{"compound": "ordered CuS0.5Te0.5", "space_group": "I-42d", "method": "LDA", "density of states within about 0.4 eV of the Fermi level [states/eV per atom]": 0.677}
{"compound": "Ti2Rh", "space_group": "I4/mmm", "system": "Ca substituting for Rh, 1 in 9", "method": "PBEsol", "density of states within about 0.4 eV of the Fermi level [states/eV per atom]": 0.826}
{"compound": "CuZnO2", "space_group": "P3m1", "method": "PBEsol", "density of states within about 0.4 eV of the Fermi level [states/eV per atom]": 0.772, "shear modulus (Hill average) [GPa]": 30.65, "Young's modulus (Hill average) [GPa]": 85.97, "elastic constant C11 [GPa]": 193.9, "elastic constant C12 [GPa]": 131.8, "elastic constant C13 [GPa]": 113.2}
{"compound": "VW2TaS8", "space_group": "P3m1", "system": "neutral Va_W center (site 1 of 2), simulation box of 36 atoms", "method": "HSE06+D3(BJ)", "density of states within about 0.4 eV of the Fermi level [states/eV per atom]": 0.099, "spin polarisation near the Fermi level [%]": -15.32, "largest spin moment on one atom [μB]": 1.173}
{"compound": "Sr2RuRhO6", "space_group": "R-3", "system": "Sc_Sr center, 1 of 6 replaced", "method": "r2SCAN", "density of states within about 0.4 eV of the Fermi level [states/eV per atom]": 0.253, "spin polarisation near the Fermi level [%]": -87.67, "net spin moment of the cell [μB]": 8, "largest spin moment on one atom [μB]": 1.750}
{"compound": "SrGaSi", "space_group": "P-6m2", "system": "Ge_Ga center, 1 of 8 replaced", "method": "PBEsol", "density of states within about 0.4 eV of the Fermi level [states/eV per atom]": 0.387}
{"compound": "LaAuAs", "space_group": "P63/mmc", "system": "Sn substituting for As, 1 in 8", "method": "LDA", "density of states within about 0.4 eV of the Fermi level [states/eV per atom]": 0.667}
{"compound": "In7Sn2", "space_group": "P-31m", "method": "HSE06", "density of states within about 0.4 eV of the Fermi level [states/eV per atom]": 0.450}
{"compound": "rhombohedral LaFeO3", "space_group": "R-3c", "system": "Ca_La center, x_Ca = 25%", "method": "optB86b-vdW", "density of states within about 0.4 eV of the Fermi level [states/eV per atom]": 0.560, "spin polarisation near the Fermi level [%]": -58.06, "net spin moment of the cell [μB]": 13.2, "largest spin moment on one atom [μB]": 2.885}
{"compound": "Sr2Pt3AuGe4", "space_group": "P-4m2", "system": "neutral Ge vacancy (site 2 of 3), 30-atom cell", "method": "HSE06", "density of states within about 0.4 eV of the Fermi level [states/eV per atom]": 0.358}
{"compound": "parkerite-type Rh3Bi2Se2", "system": "P_Se center, x_P = 25%", "method": "LDA", "density of states within about 0.4 eV of the Fermi level [states/eV per atom]": 0.497}
{"compound": "quadruple perovskite Fe4Cu3CdO12", "system": "neutral Cu_Fe center, simulation box of 40 atoms", "method": "r²SCAN+rVV10", "remark": "doubtful", "density of states within about 0.4 eV of the Fermi level [states/eV per atom]": 0.262, "spin polarisation near the Fermi level [%]": -18.49, "net spin moment of the cell [μB]": 21.15, "largest spin moment on one atom [μB]": 3.757}
{"compound": "MgCu2In", "space_group": "P63/mmc", "system": "neutral Mg-on-Cu antisite, 32-atom cell", "method": "OFR2", "density of states within about 0.4 eV of the Fermi level [states/eV per atom]": 0.281}
{"compound": "La8Ir3RhAu3", "space_group": "R-3m", "system": "neutral Va_La center (6-fold site), simulation box of 30 atoms", "method": "BLYP", "density of states within about 0.4 eV of the Fermi level [states/eV per atom]": 0.601}
{"compound": "RuRh3Al8", "space_group": "Immm", "method": "PBEsol", "remark": "doubtful: it relaxed to a cell whose proportions differ from the given one's by over 8%", "density of states within about 0.4 eV of the Fermi level [states/eV per atom]": 0.377, "energy of mixing from RuAl2 and RhAl2 in the I4/mmm structure [meV/atom]": 14.57}
{"compound": "V3Al2C", "space_group": "P4_132", "system": "B_C center, x_B = 12.5%", "method": "SOGGA11", "density of states within about 0.4 eV of the Fermi level [states/eV per atom]": 0.544}
{"compound": "Pt3TeSSe4", "space_group": "P3m1", "system": "neutral Te_Se center (site 4 of 4), simulation box of 36 atoms", "method": "r²SCAN+D3(BJ)", "density of states within about 0.4 eV of the Fermi level [states/eV per atom]": 0.235}
{"compound": "Mg2Cu", "space_group": "Fddd", "system": "neutral Va_Mg center (site 1 of 2), simulation box of 36 atoms", "method": "BLYP", "density of states within about 0.4 eV of the Fermi level [states/eV per atom]": 0.327}
{"compound": "CaPt3B", "space_group": "P-6m2", "system": "neutral H interstitial, 30-atom cell", "method": "mTASK", "density of states within about 0.4 eV of the Fermi level [states/eV per atom]": 0.202}
{"compound": "Ba8Pt3Pd2", "space_group": "C2/m", "system": "neutral Pt vacancy (site 1 of 2), 26-atom cell", "method": "HSE06", "density of states within about 0.4 eV of the Fermi level [states/eV per atom]": 0.440}
{"compound": "Ti2MnRh2AuGa2", "space_group": "P-4m2", "method": "r²SCAN+rVV10", "density of states within about 0.4 eV of the Fermi level [states/eV per atom]": 0.399}
{"compound": "HfNb2VC4", "space_group": "I4/mmm", "method": "TASK", "density of states within about 0.4 eV of the Fermi level [states/eV per atom]": 0.382}
{"compound": "purple plague (AuAl2)", "space_group": "Fm-3m", "system": "Zr substituting for Al, 1 in 32", "method": "TASK", "remark": "doubtful", "density of states within about 0.4 eV of the Fermi level [states/eV per atom]": 0.291}
{"compound": "D022 HfGa3", "system": "Sn_Ga center (site 2 of 2), 1 of 27 replaced", "method": "r2SCAN", "density of states within about 0.4 eV of the Fermi level [states/eV per atom]": 0.242}